First-principles data

1. ordered Hg0.25Zn0.75Te [Pmn21, orthorhombic]: r2SCAN, static, by perturbation theory largest static d for like polarisations 102.74 pm/V, powder-averaged static d 49.47 pm/V
2. ErWB4 [Pbam, orthorhombic]: DFT-HSE06 (remark: 4f levels left out) theoretical least direct gap 0.56 eV
3. ScGe2SbTe6 [R3, rhombohedral], temperature: 600, bands: hse06, carriers: electrons, doping: 19: AMSET without the carriers' screening of phonons (r2SCAN's bands fitted to HSE06's, with spin-orbit coupling) Seebeck coefficient with 10¹⁹ electrons per cm³ at 600 K by AMSET -487 μV/K, peak power factor with electrons at 600 K by AMSET 19.9 μW/(cm K²), peak power factor with electrons at 600 K by AMSET along the best axis 28.8 μW/(cm K²), ratio of the best axis's peak power factor with electrons at 600 K by AMSET to the worst axis's at that doping 13.2, peak figure of merit with electrons at 600 K for an assumed lattice 0.76
4. bismuth tungstate [C2/c, monoclinic]: DFT-r2SCAN density 8.68 g/cm³, cohesive energy 5.07 eV/atom [experimental value: Bi2WO6 (Pca21): density = 9.5 g/cm³]